Calculations on In₇P₅As₂ [Imm2, #44] (ordering with Imm2 symmetry, 43% of pairs unlike) with DFT (PBEsol) yield a volume of 26 Å³ per atom.